InGaZnO$_4$ with an amorphous structure, O atom (bonded to 1 In, 1 Ga and 1 Zn; 3.62 Å from the defect) at an O vacancy (charge +2; the missing O was bonded to 2 In and 1 Ga; nearest metals In at 2.3 Å, In at 2.5 Å, Ga at 3.0 Å, In at 3.2 Å and Ga at 3.4 Å) | LAK on r²SCAN geometries (remark: such values missed their lab check; a learned potential made the glass) | ¹⁷O C_Q: -4.36 MHz